Crystal  Space group  System  Functional  Result
Li6Pb4TaNbN8  C2  fixed Li6Ba4TaNbN8 cell  HSE  strong-absorption onset (α = 10 μm⁻¹) 2.555 eV; reflectivity R(λ = 589 nm) 29.06 %; real part of the complex refractive index at 589 nm 3.338; extinction coefficient k at 589 nm 0.023; real part of the complex refractive index at 193 nm 1.938; extinction coefficient k at 193 nm 2.341
HfPt2S2Se4  P-3m1  -  rev-vdW-DF2  mean density of states in a window of roughly ±0.2 eV centred on EF 0.134 states/eV per atom